Crystal; Symmetry; System; Functional; Remark; Result
Y3NbRu4; P4/mmm; Ni incorporated on the Ru sublattice (8-fold site), 1 of 16 replaced; r²SCAN+rVV10; -; density of states within about 0.4 eV of the Fermi level 0.446 states/eV per atom
CsHPtF6; C2; Ga incorporated on the Pt sublattice, 1 of 4 replaced; r²SCAN; -; "net spin moment of the cell 1 μB; largest spin moment on one atom 0.193 μB"
LaPdAuAg; R3m; neutral missing Au atom, 32 atoms per supercell, pure elements as reference; PBEsol; -; formation energy 1.3 eV
alpha-quartz GeO2; -; Fe incorporated on the Ge sublattice, 1 of 9 replaced; r²SCAN; doubtful: two programs disagree under PBEsol; substitution energy 2.3 eV
Ni8Sn2Sb; Immm; -; PBEsol; -; formation energy -0.2 eV per atom
HfNi3Zn2; P-3m1; -; HSE06; -; density of states within about 0.4 eV of the Fermi level 0.428 states/eV per atom
Y3Au4Ga2; C2/m; -; OFR2; -; density of states within about 0.2 eV of the Fermi level 0.504 states/eV per atom
(100)-oriented CaIrB surface; C2/m; film thickness 10.5 Å; PBEsol; -; surface energy 2.0 J/m²
Ta2NbC3; Cmcm; -; MACE-MPA-0 (machine-learned potential); -; lowest optical phonon at the zone centre (negative if imaginary) 112.8 cm⁻¹
(11-20)-oriented BaSrZnAl surface; R3m; film thickness 4.5 Å; r²SCAN; -; surface energy 0.6 J/m²
La2Rh3Au; R-3m; Cu incorporated on the Rh sublattice, 1 of 12 replaced; r²SCAN; -; "lattice constant a 5.543 Å; lattice constant c 13.18 Å; mean distance from the doped site to its 6 nearest neighbours 2.681 Å; change in volume per atom -0.257 %"
SnMoTe4; P-6m2; neutral missing Sn atom, 24 atoms per supercell, pure elements as reference; r²SCAN; doubtful: it includes the strain energy of another functional's geometry; formation energy 0.0 eV
In2TiO3; Pnma; (100) surface, 6.0 Å film; PBEsol; -; ionization energy 4.5 eV
In5Se; Cm; (010) surface, 5.8 Å film; PBEsol; -; "mean distance to the nearest neighbour 2.869 Å; distance between the film's outermost nuclei 4.070 Å; shortest distance between two atoms 2.719 Å"
Cd5ZnS4Se2; Pmm2; -; PBEsol; -; volume 25 Å³ per atom
Y2FeIrGa4; Amm2; (110) surface, 8.9 Å film; r²SCAN+rVV10; not the ground state; work function 4.0 eV